When NbLiO3 (space group R3c, rhombohedral) (LiNbO3-type, uniaxial compression along [0001], other stress components relaxed) is calculated with r2SCAN (remark: past the first instability in r2SCAN), the Nb-O bond length (most elongated or least shortened bond) under a compressive strain of 18% is 2.069 Å, the Nb-O bond length (most elongated or least shortened bond) under a compressive strain of 20% is 2.072 Å, the Nb-O bond length (most elongated or least shortened bond) under a compressive strain of 22% is 2.078 Å, the Nb-O bond length (most elongated or least shortened bond) under a compressive strain of 24% is 2.088 Å, the Nb-O bond length (most elongated or least shortened bond) under a compressive strain of 26% is 2.108 Å and the Nb-O bond length (most elongated or least shortened bond) under a compressive strain of 26.5% is 2.117 Å.